Calculated properties

gaseous CoCl2(NHMe2), name: dichloro(dimethylamine)cobalt; binary-encounter-Bethe (BEB) theory on Hartree-Fock orbitals with an ωB97M-V threshold (remark: not checked against measurements); k_ion (Maxwellian electrons, kBT = 2 eV): 2.8e-16 m³/s; k_ion (Maxwellian electrons, kBT = 3 eV): 2.7e-15 m³/s; k_ion (Maxwellian electrons, kBT = 5 eV): 1.9e-14 m³/s
gaseous Ge(SMe)4, name: tetrakis(methanethiolato)germane; binary-encounter-Bethe (BEB) theory on Hartree-Fock orbitals with an ωB97M-V threshold (remark: not checked against measurements); k_ion (Maxwellian electrons, kBT = 2 eV): 1.4e-15 m³/s; k_ion (Maxwellian electrons, kBT = 3 eV): 9.3e-15 m³/s
gaseous NbOBr2, name: dibromooxoniobium; binary-encounter-Bethe (BEB) theory on G0W0 levels//ωB97X-D3(BJ) (remark: not checked against measurements); k_ion (Maxwellian electrons, kBT = 2 eV): 4e-16 m³/s; k_ion (Maxwellian electrons, kBT = 3 eV): 3.4e-15 m³/s; k_ion (Maxwellian electrons, kBT = 5 eV): 2.2e-14 m³/s; k_ion (Maxwellian electrons, kBT = 10 eV): 1.1e-13 m³/s
gaseous SiH(NHMe), name: hydrido(methylamido)silicon; binary-encounter-Bethe (BEB) theory on G0W0 levels//ωB97X-D3(BJ) (remark: not checked against measurements); k_ion (Maxwellian electrons, kBT = 2 eV): 5.1e-16 m³/s; k_ion (Maxwellian electrons, kBT = 3 eV): 3.3e-15 m³/s; k_ion (Maxwellian electrons, kBT = 5 eV): 1.8e-14 m³/s; k_ion (Maxwellian electrons, kBT = 10 eV): 7.9e-14 m³/s
gaseous LiBr, name: lithium bromide; binary-encounter-Bethe (BEB) theory on G0W0 levels//ωB97X-D3(BJ) (remark: not checked against measurements); k_ion (Maxwellian electrons, kBT = 2 eV): 6.8e-16 m³/s; k_ion (Maxwellian electrons, kBT = 3 eV): 4.3e-15 m³/s; k_ion (Maxwellian electrons, kBT = 5 eV): 2.1e-14 m³/s; k_ion (Maxwellian electrons, kBT = 10 eV): 7.9e-14 m³/s
gaseous W(CO)5(py), name: pentacarbonyl(pyridine)tungsten; binary-encounter-Bethe (BEB) theory on G0W0 levels//ωB97X-D3(BJ) (remark: not checked against measurements); k_ion (Maxwellian electrons, kBT = 2 eV): 2e-15 m³/s; k_ion (Maxwellian electrons, kBT = 3 eV): 1.1e-14 m³/s; k_ion (Maxwellian electrons, kBT = 5 eV): 5.3e-14 m³/s; k_ion (Maxwellian electrons, kBT = 10 eV): 2.5e-13 m³/s
gaseous SiCl3(dmae), name: trichloro(2-dimethylaminoethoxy)silane; binary-encounter-Bethe (BEB) theory on G0W0 levels//ωB97X-D3(BJ) (remark: not checked against measurements); k_ion (Maxwellian electrons, kBT = 2 eV): 5.2e-16 m³/s; k_ion (Maxwellian electrons, kBT = 3 eV): 4.7e-15 m³/s; k_ion (Maxwellian electrons, kBT = 5 eV): 3.3e-14 m³/s; k_ion (Maxwellian electrons, kBT = 10 eV): 1.9e-13 m³/s
gaseous InCl2(OPh), name: dichloro(phenoxo)indium; binary-encounter-Bethe (BEB) theory on G0W0 levels//ωB97X-D3(BJ) (remark: not checked against measurements); k_ion (Maxwellian electrons, kBT = 2 eV): 7.3e-16 m³/s; k_ion (Maxwellian electrons, kBT = 3 eV): 5.6e-15 m³/s; k_ion (Maxwellian electrons, kBT = 5 eV): 3.5e-14 m³/s; k_ion (Maxwellian electrons, kBT = 10 eV): 1.8e-13 m³/s
gaseous Ag(PMe3), name: (trimethylphosphine)silver; binary-encounter-Bethe (BEB) theory on G0W0 levels//ωB97X-D3(BJ) (remark: not checked against measurements); k_ion (Maxwellian electrons, kBT = 2 eV): 3.6e-15 m³/s; k_ion (Maxwellian electrons, kBT = 3 eV): 1.3e-14 m³/s; k_ion (Maxwellian electrons, kBT = 5 eV): 4.8e-14 m³/s; k_ion (Maxwellian electrons, kBT = 10 eV): 1.8e-13 m³/s
gaseous AlH3(NHMe2), name: (dimethylamine)trihydridoaluminium; binary-encounter-Bethe (BEB) theory on G0W0 levels//ωB97X-D3(BJ) (remark: not checked against measurements); k_ion (Maxwellian electrons, kBT = 2 eV): 3.9e-16 m³/s; k_ion (Maxwellian electrons, kBT = 3 eV): 3.1e-15 m³/s; k_ion (Maxwellian electrons, kBT = 5 eV): 1.9e-14 m³/s; k_ion (Maxwellian electrons, kBT = 10 eV): 9.7e-14 m³/s
gaseous NbF5(C2H4), name: (ethylene)pentafluoroniobium; binary-encounter-Bethe (BEB) theory on G0W0 levels//ωB97X-D3(BJ) (remark: not checked against measurements); k_ion (Maxwellian electrons, kBT = 2 eV): 7e-17 m³/s; k_ion (Maxwellian electrons, kBT = 3 eV): 9.6e-16 m³/s; k_ion (Maxwellian electrons, kBT = 5 eV): 9.6e-15 m³/s; k_ion (Maxwellian electrons, kBT = 10 eV): 7e-14 m³/s
gaseous Htriaz, name: 1,3-diisopropyltriazene; binary-encounter-Bethe (BEB) theory on G0W0 levels//ωB97X-D3(BJ) (remark: not checked against measurements); k_ion (Maxwellian electrons, kBT = 2 eV): 5.5e-16 m³/s; k_ion (Maxwellian electrons, kBT = 3 eV): 4.4e-15 m³/s; k_ion (Maxwellian electrons, kBT = 5 eV): 2.9e-14 m³/s; k_ion (Maxwellian electrons, kBT = 10 eV): 1.6e-13 m³/s
gaseous SnCl2(OH), name: dichloro(hydroxo)tin; binary-encounter-Bethe (BEB) theory on G0W0 levels//ωB97X-D3(BJ) (remark: not checked against measurements); k_ion (Maxwellian electrons, kBT = 2 eV): 2.6e-16 m³/s; k_ion (Maxwellian electrons, kBT = 3 eV): 2.4e-15 m³/s; k_ion (Maxwellian electrons, kBT = 5 eV): 1.7e-14 m³/s; k_ion (Maxwellian electrons, kBT = 10 eV): 8.8e-14 m³/s
gaseous CHF=CF, name: 1,2-difluorovinyl radical; binary-encounter-Bethe (BEB) theory on G0W0 levels//ωB97X-D3(BJ) (remark: not checked against measurements); k_ion (Maxwellian electrons, kBT = 2 eV): 7.3e-17 m³/s; k_ion (Maxwellian electrons, kBT = 3 eV): 6.7e-16 m³/s; k_ion (Maxwellian electrons, kBT = 5 eV): 5.1e-15 m³/s; k_ion (Maxwellian electrons, kBT = 10 eV): 3.1e-14 m³/s
gaseous SiCl2(OSiH3), name: dichloro(siloxo)silicon; binary-encounter-Bethe (BEB) theory on G0W0 levels//ωB97X-D3(BJ) (remark: not checked against measurements); k_ion (Maxwellian electrons, kBT = 2 eV): 2.9e-16 m³/s; k_ion (Maxwellian electrons, kBT = 3 eV): 2.7e-15 m³/s; k_ion (Maxwellian electrons, kBT = 5 eV): 1.9e-14 m³/s; k_ion (Maxwellian electrons, kBT = 10 eV): 1e-13 m³/s
gaseous AlBr3(thf), name: tribromo(tetrahydrofuran)aluminium; binary-encounter-Bethe (BEB) theory on G0W0 levels//ωB97X-D3(BJ) (remark: not checked against measurements); k_ion (Maxwellian electrons, kBT = 2 eV): 8.2e-16 m³/s; k_ion (Maxwellian electrons, kBT = 3 eV): 6.7e-15 m³/s; k_ion (Maxwellian electrons, kBT = 5 eV): 4.2e-14 m³/s; k_ion (Maxwellian electrons, kBT = 10 eV): 2.1e-13 m³/s
gaseous BH(OtBu), name: (tert-butoxo)hydridoboron; binary-encounter-Bethe (BEB) theory on G0W0 levels//ωB97X-D3(BJ) (remark: not checked against measurements); k_ion (Maxwellian electrons, kBT = 2 eV): 4.2e-16 m³/s; k_ion (Maxwellian electrons, kBT = 3 eV): 2.9e-15 m³/s; k_ion (Maxwellian electrons, kBT = 5 eV): 1.9e-14 m³/s; k_ion (Maxwellian electrons, kBT = 10 eV): 1e-13 m³/s
gaseous Pt(CO), name: carbonylplatinum; binary-encounter-Bethe (BEB) theory on G0W0 levels//ωB97X-D3(BJ) (remark: not checked against measurements); k_ion (Maxwellian electrons, kBT = 2 eV): 5.9e-16 m³/s; k_ion (Maxwellian electrons, kBT = 3 eV): 3.8e-15 m³/s; k_ion (Maxwellian electrons, kBT = 5 eV): 2e-14 m³/s; k_ion (Maxwellian electrons, kBT = 10 eV): 8.6e-14 m³/s
gaseous CoCp(CO)(PH3), name: carbonyl(cyclopentadienyl)(phosphine)cobalt; binary-encounter-Bethe (BEB) theory on G0W0 levels//ωB97X-D3(BJ) (remark: not checked against measurements); k_ion (Maxwellian electrons, kBT = 2 eV): 1.3e-15 m³/s; k_ion (Maxwellian electrons, kBT = 3 eV): 7.3e-15 m³/s; k_ion (Maxwellian electrons, kBT = 5 eV): 3.7e-14 m³/s; k_ion (Maxwellian electrons, kBT = 10 eV): 1.7e-13 m³/s
gaseous Ru(MeCp)(NH2), name: amido(methylcyclopentadienyl)ruthenium; binary-encounter-Bethe (BEB) theory on G0W0 levels//ωB97X-D3(BJ) (remark: not checked against measurements); k_ion (Maxwellian electrons, kBT = 2 eV): 2e-15 m³/s; k_ion (Maxwellian electrons, kBT = 3 eV): 1.1e-14 m³/s; k_ion (Maxwellian electrons, kBT = 5 eV): 5.1e-14 m³/s; k_ion (Maxwellian electrons, kBT = 10 eV): 2.1e-13 m³/s
gaseous RuCp(CO)2, name: dicarbonyl(cyclopentadienyl)ruthenium; binary-encounter-Bethe (BEB) theory on G0W0 levels//ωB97X-D3(BJ) (remark: not checked against measurements); k_ion (Maxwellian electrons, kBT = 2 eV): 1.1e-15 m³/s; k_ion (Maxwellian electrons, kBT = 3 eV): 6.9e-15 m³/s; k_ion (Maxwellian electrons, kBT = 5 eV): 3.7e-14 m³/s; k_ion (Maxwellian electrons, kBT = 10 eV): 1.7e-13 m³/s
gaseous V(NMe2)3, name: tris(dimethylamido)vanadium; binary-encounter-Bethe (BEB) theory on G0W0 levels//ωB97X-D3(BJ) (remark: not checked against measurements); k_ion (Maxwellian electrons, kBT = 2 eV): 1.6e-15 m³/s; k_ion (Maxwellian electrons, kBT = 3 eV): 9.4e-15 m³/s; k_ion (Maxwellian electrons, kBT = 5 eV): 5e-14 m³/s; k_ion (Maxwellian electrons, kBT = 10 eV): 2.3e-13 m³/s
gaseous GeMe2Cl2, name: dichlorodimethylgermane; binary-encounter-Bethe (BEB) theory on G0W0 levels//ωB97X-D3(BJ) (remark: not checked against measurements); k_ion (Maxwellian electrons, kBT = 2 eV): 2.9e-16 m³/s; k_ion (Maxwellian electrons, kBT = 3 eV): 2.8e-15 m³/s; k_ion (Maxwellian electrons, kBT = 5 eV): 2.1e-14 m³/s; k_ion (Maxwellian electrons, kBT = 10 eV): 1.1e-13 m³/s
gaseous AsCl2(NHtBu), name: (tert-butylamino)dichloroarsine; binary-encounter-Bethe (BEB) theory on G0W0 levels//ωB97X-D3(BJ) (remark: not checked against measurements); k_ion (Maxwellian electrons, kBT = 2 eV): 5.3e-16 m³/s; k_ion (Maxwellian electrons, kBT = 3 eV): 4.7e-15 m³/s; k_ion (Maxwellian electrons, kBT = 5 eV): 3.2e-14 m³/s; k_ion (Maxwellian electrons, kBT = 10 eV): 1.7e-13 m³/s